Computed values

* SeBr (Aea2): GW (G0W0 from PBE) calculated band gap 1.60 eV
* HZO (HfZrO4) (Pmmn), -1.5% (001) biaxial strain: PET-OMAD-S (machine-learned potential) volume 10.7 Å³/atom
* Co2LiNaO4 (Pmm2), -2.4% [001] uniaxial strain: PBEsol (remark: doubtful) density of states within about 0.2 eV of the Fermi level 0.422 states/eV per atom
* Al2Ga2SbAs3 (Pm): GFN1-xTB (tight binding) volume 23.8 Å³/atom
* GeSiO4 (Cmmm), +0.75% [100] uniaxial strain: GW (G0W0 from PBE) calculated band gap 5.49 eV
* MgCdSn2O6 (R3), at 16 GPa: SevenNet-l3i5 (machine-learned potential) volume 11.4 Å³/atom
* NbTiO4 (Cmmm): PBE density 4.992 g/cm³, mean distance to the nearest neighbour 2.004 Å, lattice constant a 6.685 Å, lattice constant b 6.826 Å, lattice constant c 2.985 Å, shortest distance from Nb to another atom 2.030 Å
* Pd2TeSe3 (P2_1): PET-OMat-S (machine-learned potential) volume 21.8 Å³/atom
* SnCdO2 (P4/mmm): PBEsol elastic constant C33 196.1 GPa, elastic constant C44 33.18 GPa, Poisson's ratio (Hill average) 0.365, longitudinal speed of sound in a polycrystal 4.774 km/s, transverse speed of sound in a polycrystal 2.203 km/s, elastic Debye temperature 303.3 K
* GeSi2N4 (Imma), strained +3.38% in shear between [010] and [001]: PBEsol energy relative to the unstrained cell 9.050 meV/atom, shear stress 9.684 GPa
* RuPt3Ge2Si2 (Pm): SCAN density of states within about 0.2 eV of the Fermi level 0.189 states/eV per atom
* PbSiSe3 (R3m), +1.6% (0001) biaxial strain: rev-vdW-DF2 strain normal to the (0001) plane -4.607 %
* PtZrS4 (C2/m): PBE+D3(BJ) hole mass (harmonic mean over directions) 0.914 m_e, shear modulus (Hill average) 20.15 GPa, Young's modulus (Hill average) 51.50 GPa, Poisson's ratio (Hill average) 0.278
* Al2PAs (R3m): PBEsol formation energy -0.50 eV/atom
* Zn2SnMgO4 (P-42m), -0.8% [001] uniaxial strain: PBEsol energy relative to the unstrained cell 0.173 meV/atom, uniaxial stress, positive in tension -0.428 GPa
* Zn8Co5 (I-43m): PBE volume 12.8 Å³/atom
* Mg2AsBr (R3m): PET-OMat-S+D3(BJ) (machine-learned potential) formation energy -0.76 eV/atom
* Hf2Si2SO7 (Cm): SCAN volume 12.1 Å³/atom
* zinc silicon nitride (ZnSiN2) (P3m1), +1.6% [1-100] uniaxial strain: PET-OMAD-S (machine-learned potential) volume 10.5 Å³/atom
* BaK2Si4 (Ima2): PBE0 calculated band gap 2.29 eV
* Hf4ZrN5 (R-3m), +2% biaxial strain in the (010) plane: PBEsol density of states within about 0.2 eV of the Fermi level 0.309 states/eV per atom, energy relative to the unstrained cell 14.93 meV/atom, mean in-plane stress, positive in tension 10.16 GPa
* silicon dioxide (SiO2) (I4_1/amd), +1.5% (100) biaxial strain: PBEsol lowest optical phonon at the zone centre (negative if imaginary) 323.9 cm⁻¹, mean electronic relative permittivity 3.279 [experiment: unstrained SiO2 (amorphous): electronic permittivity 2.15 (high-frequency dielectric constant)]
* Ga2AlN3 (P3m1): PBE (remark: without LO-TO splitting) highest zone-center phonon 729 cm-1
* Al8Cu2NiTi (P422), under biaxial strain of +2.4% in the (110) plane, other dimensions fixed: SevenNet-l3i5 (machine-learned potential) energy relative to the unstrained cell 10.09 meV/atom, mean in-plane stress, positive in tension 4.173 GPa
* MoWO6, sheet: r²SCAN (remark: doubtful) ionization potential 8.60 eV
* GaCuBTe4 (I-4), uniaxial [001] strain of -3%, laterally clamped: PBE density of states within about 0.2 eV of the Fermi level 0.400 states/eV per atom, energy relative to the unstrained cell 4.401 meV/atom, uniaxial stress, positive in tension -1.734 GPa
* Si4GeC2Sn (Cm): LDA (remark: doubtful: it includes the strain energy of another functional's geometry) formation energy 0.46 eV/atom
* PdNaPSe4 (I4/mcm), -1.5% (100) biaxial strain: PBEsol calculated smallest direct gap 1.145 eV
* HfZrSr2O6 (Pmm2): PBEsol density 6.417 g/cm³, mean distance to the nearest neighbour 2.160 Å, lattice constant a 4.104 Å, lattice constant b 8.212 Å, lattice constant c 4.153 Å, mean distance from the Hf site to its 5 nearest neighbours 2.046 Å
* molybdenum ditelluride (MoTe2), sheet: LDA hole mass (harmonic mean over directions) 0.678 m_e
* GaAl2 (P-3m1): PBEsol volume 16.7 Å³/atom
* Bi2Sn3 (P-3m1): PBEsol formation energy 0.08 eV/atom